Simulation summary

NiSi [#59], (010)-oriented surface, 14.6 Å film / r2SCAN+rVV10 / calculated band gap: 0.00 eV; vs experiment: bulk NiSi (Pnma): band gap 0 eV (metallic, no gap)
GaIn3Se3S [#8], isolated sheet, 1 layer / HSEsol / calculated band gap: 2.50 eV
CrF2 [#14], (010)-oriented surface, 11.6 Å film / DFT-HSE06 / calculated band gap: 1.55 eV
Cd3SeTe2 [#156] / revPBE+D3 / calculated band gap: 0.38 eV